We ran DFT-r2SCAN on Li2CrTi3N6 [Pm] and found that its magnetic moment per atom is 0.00 μB per atom.